First-principles data

When the (100) surface plane of Bi$_2$SSc$_2$Sr$_2$ in I4/mmm, tetragonal (7.3 Å thick layer) is calculated with GGA-PBEsol, the surface formation energy is 0.7 J/m2.
We ran GGA-PBEsol on the (100) surface of Ti8Si in I4/mmm (12.9 Å film) and found that its surface formation energy is 2.2 J/m2.
When the (11$\bar{2}$0) surface plane of HgS$_2$Sn in P$\bar{3}$m1, trigonal (9.1 Å thick layer) is calculated with PET-OMAD-S (machine-learned potential), the surface formation energy is 0.4 J/m2.
We ran HSE06 hybrid DFT on the (100) surface plane of CaSe$_6$Sn$_4$ in Cmm2, orthorhombic (8.7 Å thick layer) (remark: doubtful: it includes the strain energy of another functional's geometry) and found that its surface formation energy is 0.2 J/m2.
We ran HSE06 hybrid DFT on the (010) surface plane of Al$_3$CoTi$_4$ in Cm, monoclinic (7.5 Å thick layer) (remark: doubtful: it includes the strain energy of another functional's geometry) and found that its surface formation energy is 2.0 J/m2.
When the (010) surface plane of InPt$_2$SbSr in P2$_1$/m, monoclinic (9.0 Å thick layer) is calculated with TM (remark: doubtful: it includes the strain energy of another functional's geometry), the surface formation energy is 1.0 J/m2.
We ran DFT-LDA on the (11$\bar{2}$0) surface plane of ordered In$_{0.5}$Ga$_{0.5}$P$_{0.5}$Sb$_{0.5}$ in P3m1, trigonal (4.2 Å thick layer) and found that its surface formation energy is 0.4 J/m2.
When the (10$\bar{1}$0) surface plane of Bi$_2$SbTe in R$\bar{3}$m, rhombohedral (5.3 Å thick layer) is calculated with MACE-MPA-0 (machine-learned potential), the surface formation energy is 0.2 J/m2.
We ran GGA-PBEsol on the (100) surface plane of Ag$_2$Au$_6$Zn$_3$ in C2/m, monoclinic (4.6 Å thick layer) and found that its surface formation energy is 1.1 J/m2.
When the (010) surface of Cs2Li3I5 in C2/m (7.0 Å film) is calculated with HSE06 hybrid DFT, the surface formation energy is 0.1 J/m2.
When the (110) surface plane of PtV in P4/mmm, tetragonal (17.0 Å thick layer) is calculated with GGA-PBEsol, the surface formation energy is 3.0 J/m2.
We ran DFT-LDA on the (010) surface of Ti3Se in Cmcm (9.4 Å film) (remark: doubtful: it includes the strain energy of another functional's geometry) and found that its surface formation energy is 2.2 J/m2.
When the (100) surface plane of IrPt in P4/nmm, tetragonal (5.5 Å thick layer) is calculated with r2SCAN meta-GGA, the surface formation energy is 2.2 J/m2.
We ran mBEEF on the (10$\bar{1}$0) surface plane of CoRu$_3$ in P6$_3$/mmc, hexagonal (9.1 Å thick layer) (remark: doubtful: it includes the strain energy of another functional's geometry) and found that its surface formation energy is 2.6 J/m2.
When the (11-20) surface of LaZnPS in R-3m (6.5 Å film) is calculated with MACE-MPA-0 (machine-learned potential), the surface formation energy is 0.6 J/m2.
When the (101) surface plane of FeHf$_4$Si in P4/mcc, tetragonal (4.1 Å thick layer) is calculated with GGA-PBEsol, the surface formation energy is 2.1 J/m2.
We ran PET-OMat-S (machine-learned potential) on the (110) surface plane of GaReSi in P4/nmm, tetragonal (9.0 Å thick layer) and found that its surface formation energy is 1.7 J/m2.
We ran EAM (force field) on the (11$\bar{2}$0) surface plane of AgAl$_7$ in R$\bar{3}$m, rhombohedral (7.2 Å thick layer) and found that its surface formation energy is 1.1 J/m2.
We ran HSE06 hybrid DFT on the (10-10) surface of SrCa2MgAu4 in R-3m (5.7 Å film) (remark: doubtful: it includes the strain energy of another functional's geometry) and found that its surface formation energy is 0.6 J/m2.
When the (100) surface plane of ordered In$_{0.5}$Al$_{0.5}$Se in P$\bar{1}$, triclinic (14.8 Å thick layer) is calculated with WC (remark: doubtful: it includes the strain energy of another functional's geometry), the surface formation energy is 0.6 J/m2.
When the (10$\bar{1}$0) surface plane of CoCuSn$_6$ in R$\bar{3}$, rhombohedral (5.3 Å thick layer) is calculated with GGA-PBEsol, the surface formation energy is 0.6 J/m2.
When the (101) surface of Hf2Au2In in P42/mnm (10.2 Å film) is calculated with GGA-PBEsol, the surface formation energy is 1.7 J/m2.
We ran optB88-vdW on the (101) surface plane of Ca$_3$Sr$_4$ in I4/mmm, tetragonal (9.1 Å thick layer) (remark: doubtful: it includes the strain energy of another functional's geometry) and found that its surface formation energy is 0.5 J/m2.
When the (100) surface of Ruddlesden-Popper Ba2ZrO4 in I4/mmm (4.2 Å film) is calculated with r²SCAN+D3(BJ)-ATM, the surface formation energy is 0.9 J/m2.